{"compound": "hafnium nickel silicide (HfNi2Si2)", "space_group": "No. 139", "method": "vdW-DF3-opt2", "density of states within about 0.4 eV of the Fermi level [states/eV per atom]": 0.546}
{"compound": "ZrNb2CN2", "space_group": "P-3m1", "system": "Ta substituting for Zr, 1 in 4", "method": "PBEsol", "density of states within about 0.4 eV of the Fermi level [states/eV per atom]": 0.397}
{"compound": "Rh2NiIn3", "space_group": "P-3m1", "system": "(10-10) surface, 7.8 Å film", "method": "WC", "work function [eV]": 4.3}
{"compound": "intermetallic Ni3ZnAl2", "space_group": "No. 123", "system": "Cu-for-Al substitution (Cu_Al), 1 in 8", "method": "GAM", "density of states within about 0.4 eV of the Fermi level [states/eV per atom]": 0.533}
{"compound": "marrite (AgPbAsS3)", "method": "SevenNet-l3i5 (machine-learned potential)", "energy of formation [eV/atom]": -0.3}
{"compound": "AuHS", "space_group": "No. 39", "system": "sheet, 1 layer", "method": "rVV10", "cleavage energy [J/m2]": 0.4}
{"compound": "Zr4IrGa", "space_group": "I422", "system": "neutral Ir vacancy, 24-atom cell", "method": "PBEsol", "density of states within about 0.4 eV of the Fermi level [states/eV per atom]": 1.075}
{"compound": "TaMoSSe3", "space_group": "No. 156", "system": "Sb-for-S substitution (Sb_S) (next to 3 Mo), 1 in 6", "method": "r2SCAN+D3(BJ)", "lattice constant a [Å]": 3.362, "lattice constant c [Å]": 25.57, "mean distance from the doped site to its 3 nearest neighbours [Å]": 2.743, "change in volume per atom [%]": 1.139}
{"compound": "ThTlTe2Br (001)", "space_group": "No. 11", "system": "9.1 Å film", "method": "r2SCAN+SOC", "surface energy [J/m2]": 0.1}
{"compound": "indium selenide (In3Se2)", "space_group": "No. 166", "method": "HSE12", "density of states within about 0.2 eV of the Fermi level [states/eV per atom]": 0.189}
{"compound": "Hf4C2AsTe", "space_group": "P-6m2", "method": "HSE12s", "calculated band gap [eV]": 0.0}
{"compound": "calcium manganese iron silicide (CaMnFeSi2)", "space_group": "No. 119", "system": "(100) slab, 5.8 Å film", "method": "BLYP", "calculated band gap [eV]": 0.0}
{"compound": "Cd5S4Te", "space_group": "No. 119", "method": "r2SCAN+rVV10", "volume [Å³/atom]": 27}
{"compound": "tungsten nickel boride (W2NiB2)", "space_group": "No. 71", "system": "(010) slab, 9.1 Å film", "method": "MACE-MPA-0 (machine-learned potential)", "surface energy [J/m2]": 3.4}
{"compound": "intermetallic InCu3Ni2Sn2", "space_group": "No. 12", "method": "r2SCAN", "density [g/cm³]": 9.029, "mean distance to the nearest neighbour [Å]": 2.515, "mean distance from In to its 14 nearest neighbours [Å]": 3.003}
{"compound": "Rb2ZrCl4Br2", "space_group": "No. 12", "method": "PBEsol", "volume [Å³/atom]": 31}
{"compound": "intermetallic Sr2MgIn7", "space_group": "No. 115", "system": "Sn-for-In substitution (Sn_In) (site 2 of 5), 1 in 28", "method": "r2SCAN+SOC", "substitution energy [eV]": 0.4}
{"compound": "yttrium tantalum germanide (YTaGe)", "space_group": "No. 139", "system": "neutral Ta monovacancy (V_Ta), 30-atom cell", "method": "r2SCAN", "mean outward shift of the defect site's first shell of neighbours [Å]": -0.012, "largest shift of a host atom [Å]": 0.147}
{"compound": "NbO (niobium monoxide)", "space_group": "No. 221", "system": "Co-for-Nb substitution (Co_Nb), 1 in 12", "method": "r2SCAN+rVV10", "density of states within about 0.4 eV of the Fermi level [states/eV per atom]": 0.365, "spin polarisation near the Fermi level [%]": 6.07, "net spin moment of the cell [μB]": 2.002, "largest spin moment on one atom [μB]": 1.891}
{"compound": "zirconium tin sulfide (ZrSnS4)", "system": "sheet", "method": "HSE12s", "calculated widest gap near the Fermi level [eV]": 2.272, "calculated gap between filled and empty levels [eV]": 2.272}
{"compound": "barium vanadium nickel arsenide (BaVNiAs2)", "space_group": "No. 119", "method": "MACE-MPA-0 (machine-learned potential)", "volume [Å³/atom]": 21}
{"compound": "Ga7NP3As3", "space_group": "Cm", "system": "Sb substituting for P (site 2 of 3), 1 in 9", "method": "HSE06", "remark": "doubtful: the cells may differ in a second way, such as a distortion that only some of them made, so their differences needn't come from the stated change", "substitution energy [eV]": -0.3}
{"compound": "intermetallic MnRuFeAl", "space_group": "No. 160", "system": "neutral Mn-on-Al antisite defect (Mn_Al), 32-atom cell", "method": "HISS", "density of states within about 0.4 eV of the Fermi level [states/eV per atom]": 0.349, "spin polarisation near the Fermi level [%]": -16.69, "net spin moment of the cell [μB]": 20.12, "largest spin moment on one atom [μB]": 4.032}
{"compound": "LaYSbO2", "space_group": "No. 107", "method": "r2SCAN", "lattice constant a [Å]": 3.941, "lattice constant c [Å]": 13.71}